First-principles data

Crystal	Space group	Case	Theory	Remark	Effective mass of electrons [mₑ]	measured
ZnCdBeS$_3$	Cm	-	DFT (PBEsol)	-	0.21	-
Zn$_2$HgMgS$_4$	P3m1	-	TASK	-	0.27	-
AuAsO$_4$	I$\bar{4}$	-	mBEEF	doubtful	2.93	-
BiNa$_3$Sb$_2$Te$_6$	C2/m	-	DFT (PBEsol)	doubtful: it relaxed to a cell whose proportions differ from the given one's by over 8%	0.13	-
CdGaAsS	R3m	-	TASK	-	0.10	-
Ba2GaNbO6	Fm-3m	-	rMGGAC	doubtful	1.68	-
Li$_2$KP	Fm$\bar{3}$m	-	DFT (PBEsol)	doubtful	0.57	-
AgLu2AsSe2	I-4m2	-	DFT (PBEsol)	-	0.86	-
Rb4HClBr2	P2/m	-	r2SCAN+D4	doubtful	1.38	-
WMoTeS2Se	Pm	-	r2SCAN+rVV10	-	0.63	-
RbLuO2	P63/mmc	-	r2SCAN meta-GGA	doubtful	0.58	-
rutile SnO$_2$	-	under 10 GPa pressure	DFT (PBEsol)	-	0.20	SnO2 (P42/mnm) at ambient pressure: electron mass = 0.3 m_e (density-of-states)